Computed values

[DFT-r2SCAN] FeCuC5N6O (space group I4mm), -1.2% biaxial strain in the (001) plane: net magnetic moment μ = 0.07 μ_B/atom
[DFT-HSE06] monoclinic Na2AuCoO4 (space group Cm), -0.75% biaxial strain in the (100) plane: net magnetic moment μ = 0.00 μ_B/atom
[DFT (LDA)] trigonal CaMn2As2 (space group P-3m1) (remark: not the ground state): net magnetic moment μ = 0.91 μ_B/atom
[DFT-r2SCAN] cubic TiFe4Au (space group F-43m) (remark: doubtful): net magnetic moment μ = 1.48 μ_B/atom
[DFT-HSE06] tetragonal Nb2MoCo (space group P4/mmm), +3.6% uniaxial strain along [001], other dimensions held: net magnetic moment μ = 0.37 μ_B/atom
[DFT-r2SCAN] Mn3HgS3Te (space group Pmm2) (remark: not the ground state): net magnetic moment μ = 1.88 μ_B/atom
[DFT-HSE06] LaNiO4 (space group P-1), -2% uniaxial strain along [001]: net magnetic moment μ = 0.17 μ_B/atom
[vdW-DF-cx] Fe2IrAu (space group C2/m): net magnetic moment μ = 1.64 μ_B/atom